Relaxed structures from a DFT study of interstitial O near the interface of amorphous HfO2 on amorphous In2O3

They can include metastable forms and reference structures, such as a clean host or a free molecule. Learned potentials proposed many of the starting structures, and made any amorphous part.

A periodic cell (Hf40In52O159, charge +2), relaxed in r2SCAN:
251
Lattice="11 0 0 0 11 0 0 0 26.2338" pbc="T T T"
O 10.886 9.501 0.019
Hf 7.718 8.152 0.23
Hf 5.568 5.51 0.32
O 9.526 7.171 0.29
O 5.848 9.491 0.262
O 10.976 4.57 0.409
O 3.873 6.471 0.529
O 1.063 0.843 0.57
In 1.81 5.671 0.558
In 9.825 0.234 0.659
O 7.733 0.882 0.754
O 2.713 3.681 0.992
O 2.767 9.664 1.15
In 5.733 0.362 1.396
In 0.75 2.897 1.381
In 4.338 8.312 1.409
O 3.781 1.283 1.597
O 6.464 7.214 1.636
O 8.654 9.355 1.686
O 9.89 1.999 1.912
In 10.704 8.346 1.903
In 7.917 2.897 2.037
O 5.58 4.62 2.092
O 1.479 7.223 2.068
In 2.118 0.173 2.462
O 6.104 2.03 2.653
In 4.198 3.087 2.689
O 1 4.793 2.882
O 8.249 4.781 2.949
O 0.189 10.206 3.045
O 5.594 10.186 3.233
O 1.351 1.985 3.277
In 7.46 9.216 3.347
In 6.491 5.956 3.439
O 4.246 7.526 3.394
In 10.124 5.364 3.574
In 2.377 6.468 3.781
O 10.071 7.488 3.768
In 10.269 1.49 3.938
O 8.236 2.08 4.125
O 3.508 4.534 4.152
O 7.172 7.587 4.486
O 2.644 10.594 4.507
In 6.316 0.985 4.586
In 1.603 3.624 4.627
O 4.327 2.022 4.654
O 10.46 3.476 4.817
In 4.202 9.082 4.838
O 7.863 10.487 4.937
In 0.749 9.596 5.008
O 2.216 8.081 5.261
O 6.391 5.017 5.408
O 1.314 5.613 5.534
In 8.238 3.617 5.559
O 9.186 5.506 5.606
O 10.676 0.493 5.691
In 8.953 7.534 5.658
In 4.77 3.726 5.83
In 3.175 0.895 6.134
O 5.06 10.702 6.17
O 6.653 2.394 6.264
O 1.81 2.589 6.426
O 10.335 8.93 6.47
O 4.582 7.927 6.629
In 8.945 10.577 6.669
In 10.769 4.906 6.864
In 2.611 6.756 6.965
In 5.99 6.359 7.123
O 4.147 5.216 7.226
O 7.542 7.925 7.157
In 0.289 1.621 7.506
O 4.167 2.348 7.493
O 9.614 3.15 7.46
O 1.848 10.926 7.601
In 5.968 1.393 7.94
In 5.672 9.366 7.854
O 1.496 5.036 8.112
O 7.375 10.774 8.119
O 9.948 6.376 8.181
O 10.08 0.145 8.393
In 2.913 3.644 8.54
O 1.623 7.731 8.509
In 0.384 9.375 8.519
O 7.25 5.163 8.592
In 8.222 7.213 9.05
O 5.937 7.692 9.093
O 4.681 10.957 9.052
O 1.436 2.19 9.335
In 8.735 3.632 9.362
In 0.538 6.179 9.547
In 2.643 0.395 9.584
O 6.55 2.382 9.678
O 9.604 8.839 9.66
In 8.61 10.823 9.997
O 4.002 4.292 10.142
In 6.006 4.459 10.162
O 10.454 4.479 10.18
O 1.344 9.998 10.395
O 9.3 1.86 10.596
O 6.598 10.032 10.931
In 5.498 0.866 10.951
In 0.274 2.793 11.074
In 5.67 8.033 11.134
O 7.937 7.348 11.151
O 3.573 7.458 11.217
O 3.52 1.259 11.305
O 7.808 4.274 11.311
O 0.544 7.026 11.431
O 5.743 5.939 11.669
O 1.83 4.348 11.782
In 9.75 8.245 11.765
In 1.979 8.608 11.788
In 3.684 5.467 11.945
O 9.027 10.251 12.02
O 6.813 1.174 12.48
In 8.306 2.611 12.454
In 7.656 5.91 12.685
O 0.855 1.541 12.761
In 2.826 2.559 12.826
O 10.205 3.651 12.928
In 0.255 5.426 12.902
O 4.511 3.713 13.092
O 5.861 8.588 13.201
O 0.263 9.024 13.237
In 7.183 10.229 13.208
O 9.52 6.771 13.358
In 10.394 10.908 13.422
O 3.117 9.098 13.48
O 9.255 1.533 14.051
O 3.901 6.12 14.103
O 4.67 0.754 14.165
O 7.218 3.372 14.219
O 1.566 3.909 14.327
O 3.323 1.177 14.525
O 6.696 5.911 14.522
Hf 0.108 2.603 14.63
O 8.842 9.315 14.631
O 0.801 6.408 14.706
Hf 4.442 8.077 14.65
In 2.136 10.369 14.734
Hf 5.425 4.197 14.803
Hf 10.398 7.894 15.105
O 7.006 0.273 15.164
O 0.485 0.522 15.2
Hf 2.442 5.475 15.522
Hf 7.971 2.131 15.668
O 9.674 3.55 15.711
O 6.174 8.366 15.696
O 1.1 8.843 15.758
O 3.624 3.827 15.921
O 3.776 9.777 16.028
Hf 4.986 0.569 16.207
O 9.169 6.409 16.177
O 5.918 2.533 16.292
O 3.348 7.197 16.305
Hf 7.126 6.737 16.376
Hf 8.136 10.012 16.479
O 9.216 0.731 16.648
O 0.938 2.468 16.623
O 5.71 5.287 16.693
O 9.921 8.948 16.941
Hf 9.385 4.693 17.32
O 1.817 5.05 17.391
Hf 2.332 8.561 17.374
Hf 0.142 0.84 17.465
O 8.051 3.169 17.538
O 6.311 10.737 17.477
O 3.604 1.104 17.594
O 7.57 8.355 17.618
Hf 2.622 3.104 17.655
Hf 6.267 3.952 18.033
O 1.338 10.319 18.029
O 0.81 7.442 18.129
O 7.658 5.605 18.236
O 4.447 3.36 18.577
O 10.653 4.466 18.784
O 8.591 10.231 18.835
O 1.522 1.674 18.985
Hf 10.211 8.619 18.986
O 10.084 1.589 19.06
Hf 6.619 9.672 19.134
O 3.242 9.053 19.164
Hf 2.956 0.158 19.407
Hf 1.288 5.809 19.357
O 5.863 7.863 19.429
O 2.176 3.885 19.642
O 3.218 6.258 19.616
O 9.059 7.28 19.846
O 5.008 10.735 19.909
O 6.155 4.478 20.091
Hf 0.262 2.948 20.156
Hf 7.17 6.41 20.22
Hf 8.978 0.573 20.448
O 10.568 9.997 20.394
Hf 4.127 3.668 20.541
Hf 4.061 7.688 20.542
O 7.242 1.798 20.596
O 0.484 7.52 20.589
O 3.694 1.696 20.801
O 7.231 10.244 21.056
O 0.332 4.95 21.171
O 2.005 10.732 21.239
O 8.482 5.145 21.261
O 9.615 2.488 21.36
Hf 5.663 0.779 21.547
O 5.51 6.655 21.526
Hf 7.499 3.49 21.828
Hf 0.904 9.126 21.818
Hf 9.924 6.558 21.851
O 1.128 2.485 21.998
O 3.229 4.72 21.994
O 7.843 7.581 21.994
O 2.804 8.06 22.072
O 5.412 2.852 22.15
O 9.309 0.15 22.413
O 10.035 8.54 22.674
O 4.29 10.931 22.741
Hf 2.514 1.077 22.831
Hf 8.066 9.565 22.903
Hf 1.348 4.462 23.016
O 6.503 4.787 23.189
O 0.68 6.487 23.178
Hf 10.261 1.788 23.304
Hf 6.529 6.803 23.395
O 6.807 0.318 23.524
O 8.238 2.783 23.522
Hf 4.482 4.398 23.618
O 6.176 8.832 23.631
O 0.84 0.577 23.797
O 3.035 2.825 23.824
O 9.239 6.281 23.897
O 1.188 9.031 23.874
O 10.785 3.667 24.001
O 4.603 6.429 24
Hf 2.658 7.309 24.047
O 2.517 5.231 24.512
Hf 5.053 10.307 24.545
Hf 10.482 7.877 24.714
O 8.586 9.017 24.817
O 3.158 0.433 24.878
O 9.396 1.137 25.047
O 3.549 8.914 24.953
Hf 7.459 1.768 25.108
In 9.4 4.729 25.312
O 6.925 6.553 25.43
O 4.998 3.892 25.516
O 5.504 1.138 25.585
O 1.275 7.335 25.616
Hf 1.8 10.108 25.584
In 3.572 2.253 25.878
O 7.845 3.591 26.178

A periodic cell (Hf40In52O159), relaxed in r2SCAN:
251
Lattice="11 0 0 0 11 0 0 0 26.2338" pbc="T T T"
O 10.887 9.496 0.015
Hf 7.721 8.151 0.207
O 5.846 9.479 0.249
Hf 5.564 5.5 0.32
O 9.527 7.156 0.263
O 10.99 4.584 0.409
O 3.882 6.474 0.53
In 9.839 0.239 0.624
O 1.067 0.837 0.569
In 1.802 5.711 0.579
O 7.734 0.876 0.741
O 2.718 3.691 0.993
O 2.797 9.676 1.117
In 5.729 0.354 1.382
In 0.762 2.919 1.416
In 4.336 8.308 1.427
O 3.778 1.28 1.588
O 6.496 7.211 1.651
O 8.666 9.345 1.667
O 9.903 1.993 1.882
In 10.712 8.333 1.906
In 7.925 2.867 2.039
O 5.567 4.619 2.097
O 1.491 7.25 2.09
In 2.118 0.151 2.445
O 6.094 2.026 2.634
In 4.18 3.076 2.693
O 1.004 4.755 2.901
O 8.242 4.719 3.038
O 0.191 10.188 3.081
O 5.618 10.153 3.198
O 1.367 1.953 3.288
In 7.474 9.155 3.323
O 4.243 7.486 3.396
In 6.483 5.93 3.453
In 10.141 5.332 3.622
O 9.989 7.45 3.733
In 2.347 6.436 3.792
In 10.28 1.412 3.899
O 8.238 1.974 4.084
O 3.49 4.504 4.179
O 7.125 7.568 4.512
O 2.677 10.542 4.478
In 6.334 0.929 4.556
O 4.344 1.985 4.636
In 1.555 3.605 4.665
O 10.409 3.406 4.75
In 4.225 9.023 4.848
O 7.879 10.399 4.94
In 0.794 9.596 5.061
O 2.228 8.038 5.289
O 6.412 4.978 5.411
In 8.291 3.563 5.508
O 1.249 5.583 5.571
In 8.932 7.514 5.641
O 10.681 0.461 5.686
O 9.223 5.484 5.689
In 4.789 3.687 5.813
In 3.193 0.854 6.099
O 5.092 10.652 6.129
O 6.682 2.355 6.222
O 1.825 2.534 6.423
O 10.346 8.878 6.474
O 4.611 7.862 6.628
In 8.97 10.54 6.667
In 10.741 4.949 7.048
In 2.615 6.707 6.995
O 4.169 5.155 7.234
In 6.014 6.287 7.152
O 7.569 7.857 7.193
O 9.608 3.096 7.414
In 0.293 1.582 7.502
O 4.194 2.288 7.465
O 1.841 10.842 7.514
In 5.729 9.273 7.84
In 5.988 1.325 7.871
O 1.569 5.009 8.134
O 7.388 10.729 8.092
O 10.084 6.472 8.348
O 10.103 0.094 8.398
In 2.957 3.575 8.539
O 7.273 5.101 8.595
O 1.693 7.683 8.578
In 0.316 9.213 8.57
O 4.676 10.843 8.948
In 8.249 7.142 9.102
O 5.937 7.604 9.113
O 1.47 2.13 9.304
In 8.701 3.46 9.345
In 2.609 0.273 9.474
O 6.578 2.313 9.632
In 0.726 6.044 9.741
O 9.525 8.859 9.705
O 10.478 4.307 9.938
In 8.609 10.8 10.015
O 4.02 4.201 10.173
In 6.018 4.432 10.182
O 1.314 9.962 10.416
O 9.294 1.789 10.673
In 5.512 0.695 10.804
O 6.661 9.974 10.893
O 3.545 1.205 11.091
In 0.442 2.893 11.088
O 7.905 7.321 11.191
In 5.647 7.97 11.161
O 7.847 4.296 11.271
O 3.546 7.423 11.267
O 1.652 4.772 11.505
O 0.45 7.172 11.454
O 5.72 5.866 11.726
In 9.684 8.277 11.826
In 1.984 8.618 11.872
In 3.638 5.407 11.974
O 9.004 10.284 12.098
O 6.87 1.192 12.416
In 8.391 2.715 12.468
In 7.645 5.904 12.738
O 1.051 1.62 12.751
O 10.289 3.694 12.847
In 3.287 2.04 12.947
In 0.245 5.54 12.983
O 5.506 0.897 13.055
O 4.411 3.725 13.131
O 5.847 8.565 13.199
In 10.523 0.049 13.272
O 0.209 9.09 13.299
In 7.173 10.165 13.285
O 9.5 6.796 13.409
O 3.136 9.153 13.531
O 9.308 1.602 14.009
O 7.191 3.465 14.143
O 3.99 6.11 14.18
O 1.529 4.084 14.277
Hf 0.192 2.679 14.609
O 6.759 5.991 14.598
O 3.499 1.092 14.741
O 0.812 6.541 14.736
Hf 4.502 8.125 14.735
O 8.716 9.253 14.715
Hf 5.395 4.335 14.811
In 2.212 10.439 14.858
O 0.473 0.558 15.141
Hf 10.447 8.062 15.145
O 6.971 0.36 15.158
Hf 2.429 5.547 15.536
Hf 7.97 2.225 15.611
O 9.709 3.657 15.636
O 6.156 8.418 15.849
O 1.208 8.854 15.757
O 3.601 3.899 15.942
O 3.883 9.786 16.068
Hf 4.938 0.65 16.185
O 5.916 2.626 16.245
O 9.266 6.562 16.281
Hf 7.168 6.855 16.443
O 3.353 7.222 16.354
Hf 8.108 10.108 16.506
O 9.158 0.867 16.609
O 0.924 2.464 16.602
O 5.712 5.381 16.713
O 10.075 9.423 16.918
Hf 9.424 4.759 17.279
Hf 0.111 0.779 17.396
O 1.737 5.085 17.382
Hf 2.282 8.54 17.418
O 8.058 3.26 17.461
O 6.256 10.733 17.472
O 3.711 1.192 17.645
Hf 2.592 3.154 17.646
O 7.854 8.389 17.763
O 1.561 10.447 17.873
Hf 6.261 4.01 18.001
O 7.67 5.636 18.243
O 0.669 7.513 18.154
O 4.418 3.472 18.559
O 10.618 4.464 18.796
Hf 9.922 8.635 18.811
O 8.486 10.401 18.822
O 10.107 1.561 19.045
O 1.521 1.697 18.952
Hf 6.577 9.691 19.121
O 3.191 9.065 19.222
Hf 2.948 0.179 19.374
Hf 1.218 5.842 19.383
O 5.854 7.852 19.383
O 2.147 3.914 19.643
O 3.157 6.295 19.574
O 9.086 7.19 19.904
O 4.984 10.743 19.913
Hf 0.258 2.938 20.133
O 6.16 4.476 20.085
Hf 7.167 6.41 20.21
O 10.514 9.9 20.248
Hf 8.957 0.608 20.43
Hf 4.109 3.681 20.529
Hf 4.047 7.681 20.524
O 7.221 1.803 20.593
O 0.537 7.419 20.676
O 3.682 1.718 20.79
O 7.2 10.244 21.06
O 0.301 4.916 21.194
O 1.943 10.76 21.213
O 9.597 2.494 21.342
O 8.444 5.142 21.299
Hf 5.643 0.783 21.542
O 5.502 6.649 21.517
Hf 0.866 9.106 21.734
Hf 7.468 3.493 21.83
Hf 9.919 6.535 21.843
O 1.104 2.473 21.998
O 3.212 4.73 21.988
O 7.819 7.603 21.987
O 2.808 8.065 22.061
O 5.391 2.859 22.152
O 9.344 0.123 22.373
O 10.03 8.528 22.644
O 4.272 10.928 22.729
Hf 2.485 1.064 22.822
Hf 8.063 9.559 22.88
Hf 1.332 4.447 23.029
O 6.483 4.778 23.211
O 0.65 6.453 23.233
Hf 10.247 1.788 23.285
Hf 6.523 6.796 23.38
O 6.8 0.32 23.514
O 8.226 2.769 23.51
Hf 4.46 4.401 23.618
O 6.18 8.828 23.64
O 0.827 0.596 23.823
O 3.009 2.824 23.817
O 1.174 9.036 23.823
O 9.201 6.287 23.894
O 10.765 3.657 24.01
O 4.593 6.432 23.989
Hf 2.648 7.309 24.019
O 2.517 5.23 24.513
Hf 5.046 10.303 24.533
Hf 10.487 7.872 24.687
O 8.597 9.02 24.801
O 3.152 0.428 24.868
O 3.545 8.914 24.917
O 9.373 1.117 25.018
Hf 7.448 1.77 25.1
In 9.406 4.755 25.326
O 6.906 6.555 25.43
O 4.987 3.887 25.516
O 5.497 1.134 25.576
O 1.296 7.383 25.614
Hf 1.798 10.085 25.56
In 3.549 2.246 25.875
O 7.852 3.593 26.182

A periodic cell (Hf40In52O159, charge -1, net moment 1 μB), relaxed in r2SCAN:
251
Lattice="11 0 0 0 11 0 0 0 26.2338" pbc="T T T"
O 10.884 9.506 0.022
Hf 7.715 8.16 0.214
Hf 5.596 5.48 0.33
O 9.519 7.176 0.282
O 5.828 9.481 0.272
O 10.975 4.586 0.418
O 3.903 6.448 0.532
In 9.827 0.241 0.628
O 1.065 0.842 0.572
In 1.806 5.704 0.552
O 7.72 0.885 0.748
O 2.71 3.689 0.996
O 2.789 9.677 1.119
In 5.717 0.352 1.398
In 0.754 2.922 1.424
In 4.317 8.291 1.41
O 3.768 1.28 1.6
O 6.515 7.196 1.657
O 8.663 9.366 1.674
O 9.901 1.988 1.888
In 10.717 8.329 1.903
In 7.922 2.865 2.046
O 5.573 4.612 2.112
O 1.501 7.24 2.075
In 2.117 0.149 2.453
O 6.087 2.027 2.641
In 4.176 3.077 2.699
O 1.008 4.746 2.897
O 8.242 4.705 3.07
O 0.203 10.174 3.087
O 5.63 10.163 3.227
O 1.363 1.946 3.293
In 7.491 9.165 3.34
O 4.253 7.494 3.388
In 6.485 5.94 3.457
In 10.152 5.33 3.621
O 9.989 7.445 3.726
In 2.354 6.431 3.781
In 10.282 1.4 3.909
O 8.243 1.958 4.072
O 3.486 4.514 4.179
O 7.137 7.574 4.522
O 2.692 10.541 4.486
In 6.332 0.932 4.554
O 4.329 1.996 4.636
O 10.412 3.401 4.736
In 1.558 3.598 4.668
In 4.244 9.033 4.849
O 7.892 10.406 4.955
In 0.811 9.592 5.071
O 2.244 8.028 5.28
O 6.405 4.995 5.404
In 8.291 3.567 5.478
O 1.236 5.581 5.553
In 8.948 7.502 5.648
O 10.692 0.439 5.689
O 9.229 5.475 5.687
In 4.788 3.703 5.812
In 3.196 0.857 6.117
O 5.112 10.687 6.147
O 6.68 2.375 6.187
O 1.811 2.522 6.425
O 10.366 8.857 6.475
O 4.628 7.903 6.633
In 8.978 10.512 6.686
In 10.743 4.904 7.039
In 2.615 6.696 6.981
In 6.022 6.313 7.137
O 4.179 5.183 7.23
O 7.595 7.867 7.203
O 4.206 2.319 7.446
O 9.61 3.054 7.377
In 0.315 1.537 7.522
O 1.873 10.836 7.536
In 5.994 1.312 7.813
In 5.725 9.287 7.894
O 1.587 4.976 8.097
O 7.393 10.718 8.107
O 10.103 6.442 8.332
O 10.114 0.053 8.402
O 7.285 5.106 8.546
In 2.96 3.556 8.56
O 1.694 7.646 8.568
In 0.327 9.19 8.574
O 4.684 10.915 8.947
In 8.269 7.099 9.091
O 5.933 7.577 9.104
O 1.511 2.085 9.327
In 8.697 3.418 9.301
In 2.645 0.259 9.548
O 6.627 2.344 9.529
In 0.741 5.979 9.716
O 9.512 8.847 9.723
O 10.51 4.22 9.863
In 6.047 4.439 10.14
In 8.585 10.756 10.06
O 4.062 4.107 10.189
O 1.335 9.905 10.372
O 9.305 1.722 10.605
In 5.548 0.838 10.78
O 6.547 9.967 10.857
In 0.353 2.771 11.077
O 7.867 4.225 11.216
O 7.922 7.201 11.171
O 3.546 7.369 11.242
In 5.66 7.898 11.159
O 3.581 1.061 11.279
O 1.694 4.711 11.442
O 0.401 7.102 11.408
O 5.744 5.797 11.732
In 9.634 8.232 11.819
In 1.933 8.54 11.818
In 3.667 5.37 11.984
O 8.822 10.191 12.206
O 6.672 1.256 12.429
In 8.292 2.56 12.381
O 1.044 1.66 12.752
O 10.226 3.652 12.795
In 7.666 5.775 12.765
In 0.269 5.428 12.886
In 3.061 2.205 12.962
O 4.457 3.664 13.128
O 5.963 8.36 13.19
O 0.126 9.004 13.249
In 6.864 10.287 13.156
O 9.516 6.707 13.4
O 2.963 8.986 13.535
In 10.061 10.723 13.798
O 9.29 1.63 13.993
O 7.231 3.561 14.062
O 1.581 3.999 14.207
O 4.074 6.071 14.171
O 5.032 10.415 14.285
Hf 0.174 2.623 14.565
O 0.925 6.465 14.578
O 3.436 1.066 14.664
O 6.872 6 14.673
Hf 4.504 8.249 14.73
Hf 5.421 4.379 14.794
In 2.122 10.386 14.767
Hf 10.478 7.81 15.031
O 8.936 9.277 14.982
O 7.103 0.449 15.203
O 0.45 0.529 15.152
Hf 2.488 5.513 15.496
Hf 7.972 2.321 15.567
O 9.742 3.722 15.604
O 1.005 8.843 15.793
O 3.626 3.869 15.911
O 6.091 8.395 15.944
Hf 4.979 0.586 16.058
O 5.923 2.653 16.183
O 3.63 9.763 16.192
O 9.32 6.58 16.311
O 3.309 7.23 16.269
O 0.954 2.453 16.549
Hf 7.174 6.902 16.488
O 9.211 1.044 16.584
O 5.691 5.42 16.727
Hf 8.183 10.27 16.662
Hf 9.436 4.758 17.27
O 8.043 3.307 17.444
O 1.767 5.083 17.351
Hf 2.306 8.595 17.357
O 10.137 9.871 17.354
O 6.139 10.627 17.401
Hf 0.103 0.767 17.466
O 3.682 1.192 17.578
Hf 2.602 3.103 17.599
O 7.993 8.471 17.815
Hf 6.242 4.039 17.988
O 1.568 10.432 17.964
O 0.666 7.472 18.116
O 7.672 5.666 18.249
O 4.422 3.457 18.556
O 10.631 4.462 18.785
O 8.207 10.734 18.824
Hf 10.061 8.575 18.881
O 1.518 1.71 18.954
O 10.106 1.583 19.095
Hf 6.508 9.73 19.128
O 3.246 9.046 19.187
Hf 2.961 0.202 19.317
Hf 1.238 5.833 19.332
O 5.871 7.84 19.367
O 2.143 3.911 19.626
O 3.178 6.254 19.592
O 9.075 7.174 19.946
O 4.969 10.812 19.906
Hf 0.258 2.956 20.139
O 6.148 4.5 20.083
Hf 7.164 6.423 20.21
O 10.391 9.925 20.311
Hf 8.913 0.656 20.45
Hf 4.087 3.712 20.513
Hf 4.036 7.681 20.506
O 0.501 7.503 20.603
O 7.189 1.85 20.666
O 3.664 1.75 20.811
O 7.133 10.246 21.109
O 0.304 4.956 21.176
O 1.921 10.774 21.195
O 8.432 5.159 21.337
O 9.585 2.531 21.37
O 5.492 6.671 21.519
Hf 5.616 0.819 21.557
Hf 0.848 9.144 21.747
Hf 9.911 6.555 21.838
Hf 7.444 3.529 21.873
O 1.097 2.501 22.001
O 3.193 4.75 21.994
O 7.807 7.62 22.018
O 2.788 8.087 22.038
O 5.36 2.902 22.183
O 9.294 0.16 22.419
O 10.018 8.545 22.663
O 4.256 10.935 22.738
Hf 2.473 1.081 22.804
Hf 8.047 9.577 22.885
Hf 1.323 4.47 23.015
O 6.465 4.809 23.247
O 0.676 6.494 23.188
Hf 10.234 1.809 23.293
Hf 6.477 6.831 23.377
O 6.777 0.354 23.556
O 8.217 2.816 23.554
Hf 4.44 4.41 23.62
O 6.165 8.855 23.67
O 0.812 0.608 23.804
O 2.994 2.833 23.823
O 1.167 9.056 23.827
O 9.242 6.295 23.917
O 10.765 3.679 24.012
O 4.552 6.456 23.965
Hf 2.626 7.325 23.997
O 2.49 5.243 24.523
Hf 5.028 10.325 24.546
Hf 10.473 7.888 24.692
O 8.59 9.041 24.818
O 3.134 0.441 24.869
O 3.53 8.922 24.922
O 9.369 1.16 25.045
Hf 7.43 1.778 25.112
In 9.394 4.743 25.325
O 6.892 6.579 25.424
O 4.972 3.893 25.518
O 5.474 1.146 25.605
O 1.281 7.386 25.608
Hf 1.791 10.095 25.564
In 3.533 2.252 25.878
O 7.813 3.629 26.21

A periodic cell (Hf40In52O159, net moment 2 μB), relaxed in r2SCAN:
251
Lattice="11 0 0 0 11 0 0 0 26.2338" pbc="T T T"
O 10.882 9.507 0.021
Hf 7.715 8.157 0.229
Hf 5.591 5.48 0.334
O 9.519 7.18 0.294
O 5.821 9.478 0.276
O 10.968 4.584 0.424
O 3.896 6.444 0.53
In 9.821 0.238 0.636
O 1.062 0.845 0.567
In 1.8 5.7 0.57
O 7.717 0.882 0.75
O 2.709 3.689 0.994
O 2.785 9.686 1.115
In 5.714 0.35 1.401
In 0.754 2.916 1.414
In 4.301 8.29 1.403
O 3.769 1.283 1.599
O 6.51 7.19 1.654
O 8.66 9.37 1.68
O 9.9 1.988 1.888
In 10.722 8.335 1.903
In 7.922 2.865 2.047
O 5.574 4.609 2.112
O 1.512 7.255 2.075
In 2.117 0.155 2.452
O 6.089 2.026 2.643
In 4.178 3.077 2.699
O 1.016 4.759 2.89
O 8.239 4.704 3.077
O 0.202 10.184 3.081
O 5.625 10.171 3.238
O 1.365 1.954 3.288
In 7.486 9.177 3.344
O 4.257 7.497 3.385
In 6.48 5.946 3.453
In 10.152 5.335 3.603
O 10.005 7.451 3.726
In 2.358 6.439 3.781
In 10.286 1.411 3.91
O 8.247 1.964 4.074
O 3.493 4.516 4.178
O 7.141 7.577 4.515
O 2.691 10.549 4.486
In 6.335 0.942 4.556
O 4.334 1.998 4.64
O 10.42 3.415 4.739
In 1.566 3.604 4.658
In 4.242 9.041 4.839
O 7.886 10.413 4.962
In 0.808 9.593 5.059
O 2.245 8.038 5.278
O 6.402 5.001 5.399
In 8.287 3.582 5.461
O 1.254 5.588 5.55
In 8.954 7.513 5.637
O 10.699 0.446 5.687
O 9.226 5.485 5.673
In 4.788 3.707 5.813
In 3.197 0.863 6.114
O 6.687 2.384 6.193
O 5.111 10.692 6.158
O 1.819 2.535 6.425
O 10.368 8.867 6.474
O 4.625 7.906 6.623
In 8.982 10.524 6.682
In 10.752 4.913 7.003
In 2.62 6.706 6.979
In 6.024 6.327 7.115
O 4.184 5.188 7.239
O 7.591 7.88 7.186
O 4.21 2.321 7.448
O 9.627 3.068 7.378
In 0.321 1.549 7.514
O 1.878 10.844 7.544
In 5.998 1.316 7.815
In 5.717 9.303 7.874
O 1.579 4.981 8.096
O 7.399 10.722 8.117
O 10.096 6.435 8.315
O 10.118 0.07 8.397
In 2.957 3.564 8.542
O 7.288 5.121 8.534
O 1.693 7.655 8.568
In 0.347 9.218 8.557
O 4.7 10.93 8.966
In 8.274 7.122 9.063
O 5.935 7.608 9.097
O 1.514 2.094 9.327
In 8.71 3.439 9.282
In 2.66 0.272 9.547
O 6.636 2.351 9.532
In 0.725 5.993 9.697
O 9.527 8.861 9.713
O 10.496 4.248 9.911
In 8.598 10.768 10.041
In 6.038 4.443 10.098
O 4.061 4.083 10.188
O 1.341 9.922 10.37
O 9.313 1.731 10.595
In 5.557 0.886 10.802
O 6.535 10.007 10.907
In 0.368 2.776 11.069
O 7.919 7.235 11.139
In 5.649 7.911 11.144
O 7.856 4.216 11.199
O 3.548 7.361 11.244
O 3.584 1.059 11.293
O 0.404 7.104 11.403
O 1.7 4.703 11.451
O 5.743 5.797 11.703
In 9.641 8.248 11.8
In 1.936 8.541 11.791
In 3.671 5.355 11.961
O 8.822 10.207 12.203
In 8.329 2.564 12.355
O 6.67 1.313 12.486
In 7.682 5.782 12.673
O 1.023 1.651 12.756
O 10.223 3.651 12.805
In 0.263 5.429 12.866
In 3.041 2.191 12.964
O 4.448 3.641 13.129
In 6.859 10.288 13.142
O 5.965 8.326 13.188
O 0.113 9 13.255
O 9.5 6.707 13.376
O 2.944 8.971 13.526
In 10.051 10.728 13.797
O 9.263 1.642 14
O 7.255 3.723 14.099
O 1.582 3.986 14.211
O 4.078 6.051 14.184
O 5.045 10.382 14.278
Hf 0.174 2.619 14.569
O 6.874 5.977 14.614
O 0.907 6.453 14.571
O 3.442 1.037 14.655
Hf 4.47 8.232 14.714
Hf 5.338 4.354 14.81
In 2.105 10.372 14.766
Hf 10.471 7.812 15.013
O 8.939 9.283 14.999
O 0.438 0.523 15.149
O 7.105 0.455 15.224
Hf 2.452 5.505 15.509
Hf 7.978 2.314 15.581
O 9.741 3.707 15.615
O 0.991 8.833 15.799
O 3.617 3.868 15.919
O 6.105 8.289 15.882
Hf 4.976 0.565 16.056
O 5.92 2.639 16.152
O 3.629 9.737 16.174
O 9.301 6.546 16.292
O 3.293 7.216 16.262
O 0.96 2.441 16.549
O 9.213 1.054 16.587
Hf 7.23 6.912 16.592
O 5.749 5.405 16.714
Hf 8.19 10.281 16.677
Hf 9.445 4.731 17.286
O 1.75 5.064 17.351
Hf 2.306 8.585 17.364
O 10.13 9.877 17.39
O 6.114 10.53 17.364
Hf 0.109 0.76 17.48
O 8.041 3.288 17.457
O 3.691 1.181 17.576
Hf 2.597 3.086 17.621
O 7.994 8.458 17.813
Hf 6.251 4.035 18.009
O 1.576 10.424 17.962
O 0.673 7.454 18.113
O 7.696 5.648 18.287
O 4.428 3.454 18.552
O 10.636 4.447 18.794
O 8.167 10.76 18.812
Hf 10.093 8.562 18.914
O 1.522 1.699 18.955
O 10.109 1.575 19.098
Hf 6.493 9.72 19.138
O 3.262 9.045 19.178
Hf 2.967 0.191 19.331
Hf 1.24 5.822 19.345
O 5.878 7.818 19.348
O 2.15 3.901 19.626
O 3.174 6.258 19.579
O 4.976 10.815 19.907
O 9.061 7.195 19.959
O 6.141 4.501 20.093
Hf 0.26 2.945 20.152
Hf 7.16 6.422 20.255
O 10.389 9.931 20.32
Hf 8.907 0.651 20.452
Hf 4.095 3.697 20.521
Hf 4.031 7.676 20.51
O 0.491 7.512 20.591
O 7.188 1.849 20.669
O 3.665 1.74 20.814
O 7.139 10.233 21.109
O 0.312 4.953 21.172
O 1.924 10.765 21.191
O 8.449 5.145 21.333
O 9.587 2.52 21.373
O 5.486 6.693 21.527
Hf 5.626 0.812 21.576
Hf 0.851 9.142 21.764
Hf 7.45 3.523 21.882
Hf 9.912 6.55 21.851
O 1.102 2.494 22
O 3.202 4.746 21.986
O 7.808 7.599 22.037
O 2.778 8.082 22.035
O 5.363 2.891 22.191
O 9.288 0.157 22.421
O 10.015 8.541 22.668
O 4.251 10.923 22.735
Hf 2.478 1.078 22.807
Hf 8.048 9.574 22.893
Hf 1.33 4.464 23.018
O 6.462 4.818 23.228
O 0.683 6.491 23.176
Hf 10.234 1.799 23.3
Hf 6.467 6.838 23.403
O 6.77 0.358 23.545
O 8.222 2.82 23.563
Hf 4.44 4.409 23.622
O 6.161 8.861 23.669
O 0.813 0.594 23.797
O 2.993 2.832 23.819
O 1.165 9.047 23.835
O 9.255 6.286 23.925
O 10.773 3.67 24.012
O 4.548 6.454 23.972
Hf 2.619 7.32 24.006
O 2.493 5.237 24.518
Hf 5.022 10.321 24.552
Hf 10.469 7.885 24.704
O 8.582 9.033 24.822
O 3.134 0.445 24.865
O 3.523 8.922 24.926
O 9.366 1.151 25.045
Hf 7.427 1.777 25.119
In 9.395 4.728 25.323
O 6.896 6.573 25.43
O 4.979 3.89 25.515
O 5.474 1.141 25.605
O 1.272 7.366 25.609
Hf 1.786 10.105 25.564
In 3.537 2.254 25.879
O 7.814 3.621 26.211
